DFT results

PBEsol predicts that La2O in P63mc has a bulk modulus of 51 GPa.

PBEsol predicts that MnFePt2Ni4 in C222 has a bulk modulus of 210 GPa.

PET-OMAD-S+D3(BJ) (machine-learned potential) predicts that rhombohedral Ca2GeI6 in R-3m, #166 has a bulk modulus of 19 GPa.

SevenNet-l3i5 (machine-learned potential) predicts that Ba2CdCaSe4 in P2/m has a bulk modulus of 42 GPa.

SevenNet-0 (machine-learned potential) gives tetragonal GaYO2S in P4mm, #99 a bulk modulus of 89 GPa.

PET-OMat-S (machine-learned potential) predicts that cubic OsNbSb in F-43m, #216 has a bulk modulus of 174 GPa.

PBEsol predicts that Cd2Hg3STe4 in R3m has a bulk modulus of 44 GPa.

SevenNet-l3i5 (machine-learned potential) gives KNa2AuSe2 in Pnnm a bulk modulus of 18 GPa.

PBEsol predicts that Sr2Ca2Mg2AsP3 in Cm has a bulk modulus of 47 GPa.

PET-MAD-S 1.6 (machine-learned potential) predicts that tetragonal In4ScLu3 in I4/mmm, #139 has a bulk modulus of 56 GPa.

rVV10 gives trigonal GaCuSTe in P-3m1, #164 a bulk modulus of 30 GPa.

MACE-MPA-0 (machine-learned potential) predicts that triclinic Mo2CuYO8 in P-1, #2 has a bulk modulus of 78 GPa.